First-principles data

Task: estimate the PBE0 result for NaLiNb2O6 (R3).
Answer: calculated band gap 5.35 eV

Q: What does GLLB-SC give for wurtzite ZnS?
A: The calculated band gap is 3.81 eV.
In experiments on it, the band gap is 3.91 eV (2H, 2 K, gap at Gamma).

Task: estimate the DFT-PBE result for BaAl2TiO6 (R32).
Answer: calculated band gap 1.58 eV

Q: What does revPBE give for LiVBr4 (I41md)?
A: The calculated band gap is 0.00 eV.

Q: What does DFT-HSE06 give for HfZr2TiO8 (Pm) (+1.2% shear deformation between [010] and [100])?
A: The calculated band gap is 3.88 eV.

Task: estimate the DFT-HSE06 result for Hg2SSe (P3m1).
Answer: calculated band gap 0.00 eV

Q: What does PW91 give for TaVN2 (P-6)?
A: The calculated band gap is 0.00 eV.

Task: estimate the DFT (LDA) result for InSbSe2Te (R3m).
Answer: calculated band gap 0.23 eV

Task: estimate the r2SCAN+rVV10 result for SnSi9 (R3m) (remark: doubtful: so small a gap may close between the k-points).
Answer: calculated band gap 0.04 eV

Task: estimate the MS2 result for Sn2Si3 (Imm2) (remark: doubtful: the gap is so narrow that the bands may be crossed or inverted).
Answer: calculated band gap 0.14 eV

Task: estimate the DFT-PBEsol result for Hf3GeO8 (Pmmm).
Answer: calculated band gap 1.32 eV

Task: estimate the HSE03 result for In6AlAs7 (Cm).
Answer: calculated band gap 0.52 eV

Task: estimate the PBE+D3(BJ) result for Ga4PAs2Sb (Amm2).
Answer: calculated band gap 0.00 eV

Q: What does RPBE give for GeSi2N4 (Pm)?
A: The calculated band gap is 3.65 eV.

Q: What does DFT-PBEsol give for Mg2CrMoO8 (Amm2)?
A: The calculated band gap is 2.59 eV.

Task: estimate the PBE+U result for HfTi2VO8 (Cm) ((001) biaxial strain, ε = -1.5%).
Answer: calculated band gap 1.53 eV